Ti(CH$_3$)Cl$_3$* + AlH$_2$* -> Ti(CH$_3$)Cl$_2$* + AlH$_2$Cl* on γ-TiAl(110) with Al termination / harmonic transition-state theory on optB88-vdW//rev-vdW-DF2 (remark: the same calculation in rev-vdW-DF2 missed its lab check on barriers) / 200 °C forward rate constant per site at unit coverages, log10(k/s⁻¹): 8.8 / 300 °C forward rate constant per site at unit coverages, log10(k/s⁻¹): 9.5 / 400 °C forward rate constant per site at unit coverages, log10(k/s⁻¹): 10.0
reaction cyclo[CH2CH2CHCHCH]* → CpH* + H* on Si-terminated hexagonal MoSi2(10-11) / harmonic transition-state theory on r2SCAN+rVV10//rev-vdW-DF2 (remark: the same calculation in rev-vdW-DF2 missed its lab check on barriers) / log10 of the rate constant of the forward reaction in s⁻¹ at 200 °C: 3.8 / log10 of the rate constant of the forward reaction in s⁻¹ at 300 °C: 5.6 / log10 of the rate constant of the forward reaction in s⁻¹ at 400 °C: 6.9 / log₁₀(k_−1/s⁻¹), reverse step, per site with θ = 1 for each reacting adsorbate, T = 300 °C: 3.1
the reaction CH2C(O)CCHCHC* → CHC(O)CCHCHC* + H* on Rh(211) / harmonic transition-state theory on r2SCAN+rVV10//rev-vdW-DF2 (remark: the same calculation in rev-vdW-DF2 missed its lab check on barriers; the slab's lower magnetic state isn't used) / log10 of the rate constant of the forward reaction in s⁻¹ at 200 °C: 6.6 / log10 of the rate constant of the forward reaction in s⁻¹ at 300 °C: 7.7 / log10 of the rate constant of the forward reaction in s⁻¹ at 400 °C: 8.6 / log₁₀(k_−1/s⁻¹), reverse step, per site with θ = 1 for each reacting adsorbate, T = 300 °C: 5.4
*CH$_2$NH$_2$ → *CH$_2$NH + *H over Ru(10-11) / harmonic transition-state theory on optB88-vdW//rev-vdW-DF2 (remark: the same calculation in rev-vdW-DF2 missed its lab check on barriers) / log10 of the rate constant of the forward reaction in s⁻¹ at 200 °C: 5.6 / log10 of the rate constant of the forward reaction in s⁻¹ at 300 °C: 6.8 / log10 of the rate constant of the forward reaction in s⁻¹ at 400 °C: 7.7 / log₁₀(k_−1/s⁻¹), reverse step, per site with θ = 1 for each reacting adsorbate, T = 300 °C: 0.9
the reaction Ru(acac)2* → Ru(CH3C(O)CC(CH3)O)(acac)* + H* on Ru/Si-terminated CsCl-type RuSi(110), acac: acetylacetonate / harmonic transition-state theory on RPBE//rev-vdW-DF2 / log10 of the rate constant of the forward reaction in s⁻¹ at 200 °C: -8.5 / log10 of the rate constant of the forward reaction in s⁻¹ at 300 °C: -4.8 / log10 of the rate constant of the forward reaction in s⁻¹ at 400 °C: -2.2 / log₁₀(k_−1/s⁻¹), reverse step, per site with θ = 1 for each reacting adsorbate, T = 300 °C: -0.5
dissociation of adsorbed CH$_3$C(CH)CH$_2$ into CH$_3$C(C)CH$_2$* and H* on Al-terminated Al$_3$Ta(110) / harmonic transition-state theory on optB88-vdW//rev-vdW-DF2 (remark: the same calculation in rev-vdW-DF2 missed its lab check on barriers) / log10 of the rate constant of the forward reaction in s⁻¹ at 200 °C: 5.2 / log10 of the rate constant of the forward reaction in s⁻¹ at 300 °C: 6.6 / log10 of the rate constant of the forward reaction in s⁻¹ at 400 °C: 7.6 / log₁₀(k_−1/s⁻¹), reverse step, per site with θ = 1 for each reacting adsorbate, T = 300 °C: 9.0
the reaction CH3CH2CH2CH* → CH3CH2CH2C* + H* on Ni/Si-terminated NiSi(111) / harmonic transition-state theory on RPBE//rev-vdW-DF2 / log10 of the rate constant of the forward reaction in s⁻¹ at 200 °C: 1.7 / log10 of the rate constant of the forward reaction in s⁻¹ at 300 °C: 3.7 / log10 of the rate constant of the forward reaction in s⁻¹ at 400 °C: 5.1 / log₁₀(k_−1/s⁻¹), reverse step, per site with θ = 1 for each reacting adsorbate, T = 300 °C: 3.3
*BHCl → *BCl + *H over Co(0001) / harmonic transition-state theory on r2SCAN+rVV10//rev-vdW-DF2 (remark: the same calculation in rev-vdW-DF2 missed its lab check on barriers) / log10 of the rate constant of the forward reaction in s⁻¹ at 200 °C: 12.6 / log10 of the rate constant of the forward reaction in s⁻¹ at 300 °C: 12.7 / log10 of the rate constant of the forward reaction in s⁻¹ at 400 °C: 12.8 / log₁₀(k_−1/s⁻¹), reverse step, per site with θ = 1 for each reacting adsorbate, T = 300 °C: 10.8
the reaction BHN(C(CH3)(NCH3))(CH3)* → Me-amd* + BH* on Ir(111), Me-amd: N,N'-dimethylacetamidinate / harmonic transition-state theory on r2SCAN+rVV10//rev-vdW-DF2 (remark: the same calculation in rev-vdW-DF2 missed its lab check on barriers) / log10 of the rate constant of the forward reaction in s⁻¹ at 200 °C: 7.4 / log10 of the rate constant of the forward reaction in s⁻¹ at 300 °C: 8.7 / log10 of the rate constant of the forward reaction in s⁻¹ at 400 °C: 9.6 / log₁₀(k_−1/s⁻¹), reverse step, per site with θ = 1 for each reacting adsorbate, T = 300 °C: 8.0
surface dissociation step CHNH$_2$* + * → CNH$_2$* + H* on Al/Ir-terminated IrAl(110) / harmonic transition-state theory on r2SCAN+rVV10//rev-vdW-DF2 (remark: the same calculation in rev-vdW-DF2 missed its lab check on barriers) / log10 of the rate constant of the forward reaction in s⁻¹ at 200 °C: 4.6 / log10 of the rate constant of the forward reaction in s⁻¹ at 300 °C: 6.1 / log10 of the rate constant of the forward reaction in s⁻¹ at 400 °C: 7.1 / log₁₀(k_−1/s⁻¹), reverse step, per site with θ = 1 for each reacting adsorbate, T = 300 °C: 1.0
the reaction CF3C(O)2CHC(CF3)O* → CF2C(O)CHC(CF3)(O)O* + F* on Cu(111) / harmonic transition-state theory on optB88-vdW//rev-vdW-DF2 (remark: the same calculation in rev-vdW-DF2 missed its lab check on barriers) / log10 of the rate constant of the forward reaction in s⁻¹ at 200 °C: 3.1 / log10 of the rate constant of the forward reaction in s⁻¹ at 300 °C: 4.9 / log10 of the rate constant of the forward reaction in s⁻¹ at 400 °C: 6.1 / log₁₀(k_−1/s⁻¹), reverse step, per site with θ = 1 for each reacting adsorbate, T = 300 °C: 9.7
breakdown of CHNH already adsorbed on nickel (111) into CH* and NH* / harmonic transition-state theory on optB88-vdW//rev-vdW-DF2 (remark: the same calculation in rev-vdW-DF2 missed its lab check on barriers) / log10 of the rate constant of the forward reaction in s⁻¹ at 200 °C: 4.4 / log10 of the rate constant of the forward reaction in s⁻¹ at 300 °C: 5.9 / log10 of the rate constant of the forward reaction in s⁻¹ at 400 °C: 7.0 / log₁₀(k_−1/s⁻¹), reverse step, per site with θ = 1 for each reacting adsorbate, T = 300 °C: 1.6
reaction Mo(CH2CHCH2)Cp(CO)2* → MoCp(CO)2* + CH2CHCH2* on Mo(110) precovered with 1.7 CH2CHCH2 per nm², 1.75 nm² cell / harmonic transition-state theory on optB88-vdW//rev-vdW-DF2 (remark: the same calculation in rev-vdW-DF2 missed its lab check on clean surfaces' barriers; an adsorbed state may be short-lived; may be too fast, as any rise to the separated fragments isn't counted) / log10 of the rate constant of the forward reaction in s⁻¹ at 200 °C: 12.4 / log10 of the rate constant of the forward reaction in s⁻¹ at 300 °C: 12.7 / log10 of the rate constant of the forward reaction in s⁻¹ at 400 °C: 12.9
reaction TiCpCl3* → TiCpCl2* + Cl* on Al-terminated Al3Ti(110) / harmonic transition-state theory on RPBE//rev-vdW-DF2 / log10 of the rate constant of the forward reaction in s⁻¹ at 200 °C: 5.9 / log10 of the rate constant of the forward reaction in s⁻¹ at 300 °C: 7.0 / log10 of the rate constant of the forward reaction in s⁻¹ at 400 °C: 7.8 / log₁₀(k_−1/s⁻¹), reverse step, per site with θ = 1 for each reacting adsorbate, T = 300 °C: 4.0 / log10 of the reaction probability per gas-surface collision at 300 °C: -9.3
dissociation of adsorbed MoOBr$_2$ into MoBr$_2$* and O* on Si-terminated Mo$_5$Si$_3$(110) / harmonic transition-state theory on RPBE//rev-vdW-DF2 (remark: the saddle has no imaginary mode on a rigid slab; the barrier may be too low, as DFT didn't follow the whole path) / log10 of the rate constant of the forward reaction in s⁻¹ at 200 °C: 13.0 / log10 of the rate constant of the forward reaction in s⁻¹ at 300 °C: 13.1 / log10 of the rate constant of the forward reaction in s⁻¹ at 400 °C: 13.1 / log₁₀(k_−1/s⁻¹), reverse step, per site with θ = 1 for each reacting adsorbate, T = 300 °C: 7.2
conversion of adsorbed Ti(CH$_3$)Cl$_3$ and adsorbed SiI$_3$ into adsorbed Ti(CH$_3$)Cl$_2$ and adsorbed SiClI$_3$ on Si-terminated C54-TiSi$_2$(111) / harmonic transition-state theory on RPBE//rev-vdW-DF2 (remark: close to its periodic image, so may depend on the cell's size; further bonds break past the saddle) / 200 °C forward rate constant per site at unit coverages, log10(k/s⁻¹): -1.1 / 300 °C forward rate constant per site at unit coverages, log10(k/s⁻¹): 1.4 / 400 °C forward rate constant per site at unit coverages, log10(k/s⁻¹): 3.2
surface dissociation step CH$_2$CNHCH$_2$* + * → CH$_2$CNHCH* + H* on Co/Si-terminated CoSi(100) / harmonic transition-state theory on RPBE//rev-vdW-DF2 / log10 of the rate constant of the forward reaction in s⁻¹ at 200 °C: 8.6 / log10 of the rate constant of the forward reaction in s⁻¹ at 300 °C: 9.4 / log10 of the rate constant of the forward reaction in s⁻¹ at 400 °C: 10.0 / log₁₀(k_−1/s⁻¹), reverse step, per site with θ = 1 for each reacting adsorbate, T = 300 °C: 9.8
reaction N2* → 2 N* on Si-terminated CoSi2(111) precovered with 16.1 Si per nm², 1.12 nm² cell / harmonic transition-state theory on optB88-vdW//rev-vdW-DF2 (remark: the same calculation in rev-vdW-DF2 missed its lab check on clean surfaces' barriers; the surface itself rearranges) / log10 of the rate constant of the forward reaction in s⁻¹ at 200 °C: -6.9 / log10 of the rate constant of the forward reaction in s⁻¹ at 300 °C: -4.2 / log10 of the rate constant of the forward reaction in s⁻¹ at 400 °C: -2.2 / log10 of the reaction probability per gas-surface collision at 300 °C: -16.4
reaction Ti(CH3CH(CH3)OH)(CH3CH(CH3)O)2(NH)* → Ti(CH3CH(CH3)O)2(NH)* + CH3CH(CH3)OH* on N/Ti-terminated TiN(100) / harmonic transition-state theory on rev-vdW-DF2 (remark: this method missed its lab check on barriers) / log10 of the rate constant of the forward reaction in s⁻¹ at 200 °C: 7.6 / log10 of the rate constant of the forward reaction in s⁻¹ at 300 °C: 8.5 / log10 of the rate constant of the forward reaction in s⁻¹ at 400 °C: 9.2 / log₁₀(k_−1/s⁻¹), reverse step, per site with θ = 1 for each reacting adsorbate, T = 300 °C: 10.8
elementary step Al(CH$_3$)$_3$Cl* → Al(CH$_3$)$_2$Cl* + CH$_3$* on RhAl(110) with mixed Al/Rh termination / harmonic transition-state theory on r2SCAN+rVV10//rev-vdW-DF2 (remark: the same calculation in rev-vdW-DF2 missed its lab check on barriers; a pose with a barely broken bond is lower) / log10 of the rate constant of the forward reaction in s⁻¹ at 200 °C: 10.4 / log10 of the rate constant of the forward reaction in s⁻¹ at 300 °C: 10.8 / log10 of the rate constant of the forward reaction in s⁻¹ at 400 °C: 11.0
elementary step Al(C$_2$H$_5$)$_2$F* → Al(C$_2$H$_5$)F* + C$_2$H$_5$* on CoAl(110) with mixed Al/Co termination / harmonic transition-state theory on RPBE//rev-vdW-DF2 / log10 of the rate constant of the forward reaction in s⁻¹ at 200 °C: 12.2 / log10 of the rate constant of the forward reaction in s⁻¹ at 300 °C: 12.2 / log10 of the rate constant of the forward reaction in s⁻¹ at 400 °C: 12.3 / log₁₀(k_−1/s⁻¹), reverse step, per site with θ = 1 for each reacting adsorbate, T = 300 °C: 7.7 / log10 of the reaction probability per gas-surface collision at 300 °C: -2.5
*HCOOH → *COOH + *H over W(110) / harmonic transition-state theory on RPBE//rev-vdW-DF2 / log10 of the rate constant of the forward reaction in s⁻¹ at 200 °C: 11.0 / log10 of the rate constant of the forward reaction in s⁻¹ at 300 °C: 11.5 / log10 of the rate constant of the forward reaction in s⁻¹ at 400 °C: 11.9 / log₁₀(k_−1/s⁻¹), reverse step, per site with θ = 1 for each reacting adsorbate, T = 300 °C: 4.8 / log10 of the reaction probability per gas-surface collision at 300 °C: -0.3
reaction Ni(iPr-dad)2* → Ni(iPr-dad)* + iPr-dad* on Si-terminated NiSi2(111), iPr-dad: 1,4-diisopropyl-1,4-diazabutadiene / harmonic transition-state theory on r2SCAN+rVV10//rev-vdW-DF2 (remark: the same calculation in rev-vdW-DF2 missed its lab check on barriers; the path may rise further; only an estimate, as no saddle converged) / log10 of the rate constant of the forward reaction in s⁻¹ at 200 °C: 4.0 / log10 of the rate constant of the forward reaction in s⁻¹ at 300 °C: 5.5 / log10 of the rate constant of the forward reaction in s⁻¹ at 400 °C: 6.6 / log₁₀(k_−1/s⁻¹), reverse step, per site with θ = 1 for each reacting adsorbate, T = 300 °C: -25.3 / log10 of the reaction probability per gas-surface collision at 300 °C: -1.6
dissociation of adsorbed SiCl$_3$F into SiCl$_2$F* and Cl* on Si-terminated TaSi$_2$(10-12) / harmonic transition-state theory on rev-vdW-DF2 (remark: this method missed its lab check on barriers) / log10 of the rate constant of the forward reaction in s⁻¹ at 200 °C: 6.3 / log10 of the rate constant of the forward reaction in s⁻¹ at 300 °C: 7.3 / log10 of the rate constant of the forward reaction in s⁻¹ at 400 °C: 8.0 / log₁₀(k_−1/s⁻¹), reverse step, per site with θ = 1 for each reacting adsorbate, T = 300 °C: -0.9 / log10 of the reaction probability per gas-surface collision at 300 °C: -5.7